DFT results

Crystal & Symmetry & Case & Functional & Remark & Result \\
\hline
(10$\bar{1}$0)-oriented KNa$_{2}$ surface & P6$_{3}$/mmc, #194 & 19.0 Å film & PET-OMAD-S (machine-learned potential) & - & specific surface energy 0.14 J/m^2 \\
ScNi2B2C & I4/mmm & (100) surface, 5.0 Å film & DFT-LDA & - & density of electronic states g(E) within roughly 0.2 eV on either side of the Fermi level 0.637 states/eV per atom \\
InAl$_{3}$As$_{3}$Sb & P3m1, #156 & - & DFT (PBEsol) & - & electron effective mass 0.07 m0 \\
Mg2HgZnS4 & I-42m & (100) surface, 11.3 Å film & HISS+SOC & - & computed lowest direct bandgap 3.355 eV \\
Sr8AuP5 & I-4 & O substituting for P (site 2 of 2), 1 in 10 & HSE06 hybrid DFT & - & computed largest spacing between adjacent energy levels near the Fermi level 0.904 eV; computed energy of the lowest unoccupied state relative to the highest occupied state 0.406 eV; total spin moment m$_{s}$ of the cell 1 μ_B; maximum site-projected spin moment 0.048 μ_B \\
SrNiSiN & P4/nmm, #129 & - & DFT (PBEsol) & - & bulk modulus 112 GPa \\
Mg$_{2}$CdZnTe$_{4}$ & R3m, #160 & - & mBEEF & - & computed lowest direct bandgap 1.679 eV \\
wurtzite CdS & P63mc & Re substituting for Cd, 1 in 18 & r2SCAN+D3(BJ) & doubtful & ΔE$_{sub}$ 4.42 eV \\